Calculated properties

germanium monoarsenide in R-3m, no. 166
functional: r2SCAN+rVV10
electrons per atom (filled shells, Ge 4s): 1.3
band centre from the Fermi level (filled shells, Ge 4s): -9.82 eV
electrons per atom (filled shells, Ge 4p): 2.5
electrons per atom (filled shells, As 4s): 1.7
band centre from the Fermi level (filled shells, As 4s): -11.08 eV
electrons per atom (filled shells, As 4p): 3.4